Simulation summary

amorphous 2:1:2 indium-gallium-zinc oxide, Zn atom (bonded to 4 O; 3.92 Å from the defect) at interstitial H (charge -1; as a hydroxyl; nearest metals Zn at 2.4 Å, In at 2.5 Å, Zn at 2.6 Å, Zn at 3.0 Å and In at 3.0 Å); r2SCAN (remark: not checked against measurements; a learned potential made the glass; it may ionize in a larger cell; metals trap two of the electrons, and in HSE06 such forms are almost never as stable as charge +1; includes a lasting rearrangement of the glass; without the cell's charged background, about 0.2 eV higher per unit of positive charge; with the core hole its sign may differ); initial-state zinc 1s core-electron binding energy minus its mean value in the film without defects: 0.27 eV; initial-state Zn 1s core-level shift (CLS) from the same atom's binding energy in the pristine structure: 0.07 eV
O_i near the a-SiO2/a-InGaZnO4 interface, 4.7 Å from interface 1 on the amorphous InGaZnO4 side, bonds to 1 In, 1 O, 1 Zn in charge state +2 and to 1 Ga, 1 In, 1 Zn in charge state -2; HSE06 (remark: one site in one model); total spin moment in charge state -2: 0.00 Bohr magnetons; d(O–Ga), shortest bond of the O atom, q = -2: 1.915 Å; net atomic charge on the O atom from IAO population analysis, charge state -2: -0.97 e
c-BN, B_N center, charge +4, atom: B with 3 N at 1.57 to 1.58 Å and 4 B at 1.87 to 2.06 Å, part of the defect; HSE06 ΔSCF on r2SCAN geometries (remark: such values missed their lab check, which had only other elements); B 1s BE shift vs. pristine crystal: 4.11 eV
gaseous Cu(nacnac)(OH2), name: aqua(N,N'-dimethyl-2,4-pentanediiminato)copper; G0W0@ωB97X-D3(BJ)//ωB97X-D3(BJ) (remark: not checked against measurements); binding energy of occupied level 7 counted down from the HOMO, degenerate levels counted once: 9.8 eV; binding energy of occupied level 8 counted down from the HOMO, degenerate levels counted once: 10.0 eV; binding energy of occupied level 9 counted down from the HOMO, degenerate levels counted once: 10.7 eV; binding energy of occupied level 10 counted down from the HOMO, degenerate levels counted once: 10.9 eV; binding energy of occupied level 11 counted down from the HOMO, degenerate levels counted once: 12.1 eV; binding energy of occupied level 12 counted down from the HOMO, degenerate levels counted once: 12.3 eV